Compound  Case  Method  Remark  Result
amorphous TiO2 with 4.1 OH per nm²  reaction C4H12NOSi* + H* → C4H13NOSi at a full inhibitor layer of bis(dimethylamino)dimethylsilane (bound by SiMe2(NMe2)2 + H* → SiC4H12N* + C2H7N; 2.0 per nm²), 1.46 nm² cell  r2SCAN+rVV10  this method missed its lab check on layers' densities and losses; one patch of a glass that a learned potential made  reaction energy (to the adsorbed products) 0.08 eV; reaction energy (to the separated products) 1.57 eV; desorption energy of the gaseous product 1.49 eV
the reaction cyclo[C(CHCH2)CHCHCHCH]* → cyclo[C(CHCH)CHCHCHCH]* + H* on Ni(111)  -  RPBE//rev-vdW-DF2  not checked against measurements  reaction energy (each species adsorbed separately) 0.09 eV
reaction CH3C* → CH3* + C* on Si-terminated HfSi(210) (axes b < c < a)  -  optB88-vdW//rev-vdW-DF2  not checked against measurements; the surface itself rearranges  reaction energy (each species adsorbed separately) 1.13 eV
dissociation of adsorbed SiH₂Cl₂ into adsorbed SiHCl₂ and H on Mo(110)  -  rev-vdW-DF2  not checked against measurements  reaction energy (each species adsorbed separately) -0.28 eV
the reaction C6H6* → cyclo[CCHCHCHCHCH]* + H* on Si-terminated C49-TiSi2(021) (axes a < c < b)  -  rev-vdW-DF2  not checked against measurements  reaction energy (each species adsorbed separately) -0.36 eV
the reaction Ta(N(CH3)2)3(NH3)* → Ta(N(CH3)2)3* + NH3* on N-terminated ε-TaN(10-11)  -  r2SCAN+rVV10//rev-vdW-DF2  this method puts whole depositions too far uphill  reaction energy (each species adsorbed separately) -1.04 eV
dissociation of adsorbed AlHI₂ into adsorbed AlHI and I on Cu(111)  -  RPBE//rev-vdW-DF2  this method puts whole depositions too far uphill; an adsorbate has partly split  reaction energy (each species adsorbed separately) 0.03 eV
the reaction CH3C(C)C(CH)CH3* → CH3C(C)C(C)CH3* + H* on Ru(0001)  -  r2SCAN+rVV10//rev-vdW-DF2  not checked against measurements  reaction energy (each species adsorbed separately) -0.29 eV
the reaction TiNBr3* → TiNBr2* + Br* on N/Ti-terminated TiN(100)  -  rev-vdW-DF2  this method puts whole depositions too far uphill  reaction energy (each species adsorbed separately) 0.21 eV
Cl-terminated Si₀.₅Ge₀.₅(100)-(2×1) surface with one Cl per dimer atom  etch step (*Si)2(*SiCl)GeCl → the surface without it + GeCl2(g) (GeCl2 leaving, with its neighbour's Cl), one Ge at the site coordinated before the step to Cl at 2.16 Å and Si at 2.40, 2.41 and 2.46 Å, 1.22 nm² simulation cell  RPBE//r2SCAN+rVV10  not checked against measurements; one random arrangement of the alloy  reaction energy (to the separated products, at the best site found) 3.32 eV
amorphous Si₃N₄ surface with 4.3 NH₂ nm⁻² and 4.3 NH nm⁻²  reaction N-H* + HfCp(NMe2)3 → N-Hf(C5H5)(NMe2)2* + HNMe2 (HfCp(NMe2)3 = (cyclopentadienyl)tris(dimethylamido)hafnium) at a full inhibitor layer of hexafluoroacetylacetone (enol) (bound by Hhfac + NH2* → C5HO2F6* + NH3; 1.7 per nm²), 1.16 nm² surface unit cell  rev-vdW-DF2//r2SCAN+rVV10  not checked against measurements; its edge-sharing tetrahedra may be unusually reactive; one patch of a glass that a learned potential made; the separated products may be too high; the slab has a lower form  reaction energy (from the separated reactants to the separated products) 1.20 eV
clean W(110)  reaction Hf(NMe2)4 → Hf(NMe2)3* + NMe2* (Hf(NMe2)4 = tetrakis(dimethylamido)hafnium) at a full inhibitor layer of benzaldehyde (bound by benzaldehyde → C7H5O* + ½ H2; 2.0 per nm²), 1.48 nm² surface unit cell  optB88-vdW//r2SCAN+rVV10  not checked against measurements; the inhibitors move aside, over an unknown barrier  reaction energy (from the separated reactants to the adsorbed products) -1.54 eV